formula, space group, functional, result
tetragonal KBa₂AsO, "P4/mmm, #123", r2SCAN+rVV10, electron DOS mass m_de 0.29 mₑ; 300 K effective density of conduction-band states N_C 4e+18 per cm³; gap to the next-higher conduction band 0.51 eV; hole mass 0.39 mₑ; density of states effective mass of holes 0.57 mₑ; effective density of states in the valence band at 300 K 1.1e+19 per cm³
triclinic Mn₆O₅F₇, "P1, #1", r2SCAN+U, electron DOS mass m_de 5.8 mₑ; 300 K effective density of conduction-band states N_C 3.5e+20 per cm³; energy of the next same-spin conduction band above the lowest conduction band 0.08 eV; hole mass 3.6 mₑ; density of states effective mass of holes 3.3 mₑ; effective density of states in the valence band at 300 K 1.5e+20 per cm³
monoclinic Sb₂O₂S, "P2₁/m, #11", r2SCAN+rVV10, electron DOS mass m_de 3.1 mₑ; 300 K effective density of conduction-band states N_C 1.4e+20 per cm³; gap to the next-higher conduction band 0.53 eV; hole mass 3.7 mₑ; density of states effective mass of holes 5.8 mₑ; effective density of states in the valence band at 300 K 3.5e+20 per cm³
tetragonal PbCoF₄, "I4₁/a, #88", r2SCAN+U, electron DOS mass m_de 5.8 mₑ; 300 K effective density of conduction-band states N_C 3.5e+20 per cm³; energy of the next same-spin conduction band above the lowest conduction band 0.20 eV; hole mass 3.2 mₑ; density of states effective mass of holes 3.5 mₑ; effective density of states in the valence band at 300 K 1.6e+20 per cm³
trigonal RbHgGa₂I₈, "P-3, #147", r2SCAN+rVV10, electron DOS mass m_de 0.45 mₑ; 300 K effective density of conduction-band states N_C 7.5e+18 per cm³; energy of the next same-spin conduction band above the lowest conduction band 1.53 eV; hole mass 3.3 mₑ; density of states effective mass of holes 7.0 mₑ; effective density of states in the valence band at 300 K 4.6e+20 per cm³
trigonal LiIrTl₂H₆, "P-3m1, #164", r2SCAN, electron DOS mass m_de 1.7 mₑ; 300 K effective density of conduction-band states N_C 5.6e+19 per cm³; gap to the next-higher conduction band 0.96 eV; hole mass 0.94 mₑ; density of states effective mass of holes 2.2 mₑ; effective density of states in the valence band at 300 K 8.4e+19 per cm³
orthorhombic K₃WO(SH)S₃, "Pmn2₁, #31", r2SCAN+rVV10, electron DOS mass m_de 2.8 mₑ; 300 K effective density of conduction-band states N_C 1.2e+20 per cm³; gap to the next-higher conduction band 0.01 eV; hole mass 5.7 mₑ; density of states effective mass of holes 6.8 mₑ; effective density of states in the valence band at 300 K 4.4e+20 per cm³
trigonal RbKUCl₆, "P-31c, #163", r2SCAN+U, electron DOS mass m_de 21 mₑ; 300 K effective density of conduction-band states N_C 2.4e+21 per cm³; energy of the next same-spin conduction band above the lowest conduction band 0.00 eV; E_CBM(opposite spin) − E_CBM 0.90 eV; density of states effective mass of holes 18 mₑ; effective density of states in the valence band at 300 K 2e+21 per cm³
anticotunnite rubidium sulphide, -, r2SCAN+rVV10, electron DOS mass m_de 0.32 mₑ; 300 K effective density of conduction-band states N_C 4.5e+18 per cm³; gap to the next-higher conduction band 1.08 eV; hole mass 2.8 mₑ; density of states effective mass of holes 2.8 mₑ; effective density of states in the valence band at 300 K 1.2e+20 per cm³
Mg3FeAl12Si4O24(BO3)4, Pm, r2SCAN+U, electron DOS mass m_de 1.1 mₑ; 300 K effective density of conduction-band states N_C 2.9e+19 per cm³; energy of the next same-spin conduction band above the lowest conduction band 0.24 eV; density of states effective mass of holes 15 mₑ; effective density of states in the valence band at 300 K 1.5e+21 per cm³; valence-band separation E_v1 − E_v2 within the VBM spin channel 1.13 eV
K2CaMgSb2, P-4m2, r2SCAN+rVV10, electron DOS mass m_de 0.21 mₑ; 300 K effective density of conduction-band states N_C 2.4e+18 per cm³; gap to the next-higher conduction band 0.43 eV; hole mass 2.0 mₑ; density of states effective mass of holes 13 mₑ; effective density of states in the valence band at 300 K 1.1e+21 per cm³
orthorhombic RbK₂PtO₂, "Pnnm, #58", r2SCAN, electron DOS mass m_de 5.7 mₑ; 300 K effective density of conduction-band states N_C 3.4e+20 per cm³; energy of the next same-spin conduction band above the lowest conduction band 0.00 eV; E_CBM(opposite spin) − E_CBM 1.36 eV; hole mass 10 mₑ; density of states effective mass of holes 9.0 mₑ
monoclinic Ba₂Cu₂O₃, "C2/m, #12", r2SCAN, electron DOS mass m_de 1.1 mₑ; 300 K effective density of conduction-band states N_C 2.8e+19 per cm³; gap to the next-higher conduction band 0.52 eV; hole mass 6.4 mₑ; density of states effective mass of holes 21 mₑ; effective density of states in the valence band at 300 K 2.4e+21 per cm³
orthorhombic BaSr₂ZrO₅, "Immm, #71", r2SCAN, electron DOS mass m_de 1.3 mₑ; 300 K effective density of conduction-band states N_C 3.6e+19 per cm³; gap to the next-higher conduction band 1.22 eV; hole mass 2.8 mₑ; density of states effective mass of holes 7.9 mₑ; effective density of states in the valence band at 300 K 5.5e+20 per cm³
monoclinic K₅H₃F₂, "C2/m, #12", r2SCAN, electron DOS mass m_de 1.2 mₑ; 300 K effective density of conduction-band states N_C 3.3e+19 per cm³; gap to the next-higher conduction band 0.54 eV; hole mass 2.6 mₑ; density of states effective mass of holes 5.7 mₑ; effective density of states in the valence band at 300 K 3.4e+20 per cm³
monoclinic CsCrUO₆(OH)·H₂O, "P2₁/c, #14", r2SCAN, electron DOS mass m_de 12 mₑ; 300 K effective density of conduction-band states N_C 1.1e+21 per cm³; gap to the next-higher conduction band 0.00 eV; hole mass 17 mₑ; density of states effective mass of holes 11 mₑ; effective density of states in the valence band at 300 K 9.7e+20 per cm³
NaCoIO6, P312, r2SCAN, electron DOS mass m_de 13 mₑ; 300 K effective density of conduction-band states N_C 1.2e+21 per cm³; energy of the next same-spin conduction band above the lowest conduction band 0.00 eV; E_CBM(opposite spin) − E_CBM 0.91 eV; hole mass 11 mₑ; density of states effective mass of holes 11 mₑ
triclinic C₁₈H₁₈O₂, "P-1, #2", r2SCAN+rVV10, electron DOS mass m_de 11 mₑ; 300 K effective density of conduction-band states N_C 9.5e+20 per cm³; gap to the next-higher conduction band 0.15 eV; hole mass 6.6 mₑ; density of states effective mass of holes 7.9 mₑ; effective density of states in the valence band at 300 K 5.5e+20 per cm³
tetragonal Cs₃BiBr₆ (cesium hexabromobismuthate(III)), "P4₂/m, #84", r2SCAN+rVV10, electron DOS mass m_de 0.88 mₑ; 300 K effective density of conduction-band states N_C 2.1e+19 per cm³; gap to the next-higher conduction band 0.09 eV; hole mass 5.6 mₑ; density of states effective mass of holes 9.2 mₑ; effective density of states in the valence band at 300 K 7e+20 per cm³
Ba2CeBr8, C2/m, r2SCAN+rVV10, electron DOS mass m_de 30 mₑ; 300 K effective density of conduction-band states N_C 4.2e+21 per cm³; gap to the next-higher conduction band 0.10 eV; hole mass 1.1 mₑ; density of states effective mass of holes 2.9 mₑ; effective density of states in the valence band at 300 K 1.2e+20 per cm³
BaCN2, R-3m, r2SCAN, electron DOS mass m_de 0.58 mₑ; 300 K effective density of conduction-band states N_C 1.1e+19 per cm³; gap to the next-higher conduction band 2.54 eV; hole mass 1.3 mₑ; density of states effective mass of holes 5.2 mₑ; effective density of states in the valence band at 300 K 2.9e+20 per cm³
tetragonal Pr₂O₂IBr, "P4mm, #99", r2SCAN+rVV10, electron DOS mass m_de 1.9 mₑ; 300 K effective density of conduction-band states N_C 6.6e+19 per cm³; gap to the next-higher conduction band 0.11 eV; hole mass 1.2 mₑ; density of states effective mass of holes 3.5 mₑ; effective density of states in the valence band at 300 K 1.7e+20 per cm³
monoclinic C₃H₄N₄Na₂O₇, "C2/c, #15", r2SCAN+rVV10, electron DOS mass m_de 13 mₑ; 300 K effective density of conduction-band states N_C 1.2e+21 per cm³; gap to the next-higher conduction band 0.00 eV; density of states effective mass of holes 23 mₑ; effective density of states in the valence band at 300 K 2.7e+21 per cm³; VB1–VB2 splitting 0.00 eV
CaV2TeO8, C2/m, r2SCAN, electron DOS mass m_de 1.8 mₑ; 300 K effective density of conduction-band states N_C 6.1e+19 per cm³; gap to the next-higher conduction band 0.41 eV; hole mass 4.0 mₑ; density of states effective mass of holes 5.6 mₑ; effective density of states in the valence band at 300 K 3.3e+20 per cm³